Simulation summary

- Si dangling bond (backed by three O) with added SH near the interface of SiO2 on the polar faces of 4H-SiC, depth 4.6 Å in a-SiO2 from interface 1, on Si-face 4H-SiC (0001): HSE06 (remark: one site in one model; the site was built around H, so may be tight; a lower structure may be missing; not checked against measurements) passivation reaction energy (negative if exothermic) exchanging atoms with orthorhombic S8 and H2 molecules (Fermi level at mid-gap of 4H-SiC) -1.82 eV, passivation reaction energy (negative if exothermic) from H2S, releasing 1/2 H2 (Fermi level at mid-gap of 4H-SiC) -1.39 eV